- LaYPdZn (F-43m): SOGGA volume 22.7 Å^3/atom